{"compound": "beta-Ga2O3", "system": "Zn(Ga)-Li(Ga) complex, charge 0, spin 1/2, on the Ga site with 4 O at a mean 1.84 Å and the Ga site with 4 O at a mean 1.84 Å, about C1 symmetry, nucleus: Zn with 4 O at 1.87 to 2.13 Å, part of the defect, 3.2 Å from the atom with the most spin", "method": "PBEsol on HSE06 geometries", "remark": "the isotropic part lacks core polarization", "isotropic ⁶⁷Zn hyperfine coupling a [MHz]": -8.88, "axial ⁶⁷Zn hyperfine coupling b (A∥ = a + 2b) [MHz]": -1.14}
{"compound": "wurtzite ZnO", "space_group": "P63mc", "system": "Ag on Zn's site next to Ga on Zn's site, charge +1, spin 1/2, about C1 symmetry, nucleus: Zn with 4 O at 1.96 to 1.99 Å, 3.08 Å from the atom with the most spin", "method": "HSE06", "remark": "the isotropic part lacks core polarization", "isotropic ⁶⁷Zn hyperfine coupling a [MHz]": -5.78, "axial ⁶⁷Zn hyperfine coupling b (A∥ = a + 2b) [MHz]": 0.75}
{"compound": "InGaZnO4", "space_group": "P2/m", "system": "Li on Zn's site next to Zn on Ga's site, Ga and Zn ordered in rows, charge +1, spin 3/2, about C1 symmetry, nucleus: Zn with 4 O at 1.94 to 1.98 Å, 6.26 Å from the atom with the most spin", "method": "r²SCAN on HSE06 geometries", "remark": "the isotropic part lacks core polarization", "isotropic ⁶⁷Zn hyperfine coupling a [MHz]": -8.84, "axial ⁶⁷Zn hyperfine coupling b (A∥ = a + 2b) [MHz]": 1.76}
{"compound": "diamond cubic Si", "space_group": "Fd-3m", "system": "Te on Si's site next to Zn on Si's site, charge +1, spin 1/2, about Cs symmetry, nucleus: Zn with 3 Si at 2.32 to 2.39 Å and 1 Te at 2.69 Å, part of the defect, 2.39 Å from the atom with the most spin", "method": "r²SCAN on HSE06 geometries", "remark": "probably depends on the cell's size; the isotropic part lacks core polarization", "isotropic ⁶⁷Zn hyperfine coupling a [MHz]": -12.5, "axial ⁶⁷Zn hyperfine coupling b (A∥ = a + 2b) [MHz]": 7.92}